{"formula": "ZrCu4Si2", "sg": "R-3m, No. 166", "xc": "r2SCAN", "density [g/cm³]": 6.96, "energy above competing phases [meV/atom]": 38, "cohesive energy [eV/atom]": 4.72, "states at Fermi level [per eV per atom]": 0.29}
{"formula": "Ga2SnTe", "sg": "I-42d", "case": "temperature: 300", "xc": "Boltzmann equation in the hybrid HSE06", "mean lattice thermal conductivity at 300 K by the Boltzmann equation in HSE06 [W/(m K)]": 8.41, "lattice thermal conductivity in its worst direction at 300 K by the Boltzmann equation in HSE06 [W/(m K)]": 7.68, "ratio of the best direction's lattice thermal conductivity to the worst's at 300 K by the Boltzmann equation in HSE06": 1.14, "mean width of the phonons, as a share of their frequency, at 300 K by the Boltzmann equation in HSE06 [%]": 1.23, "share of the lattice thermal conductivity that is tunnelling between modes at 300 K by the Boltzmann equation in HSE06 [%]": 1.64}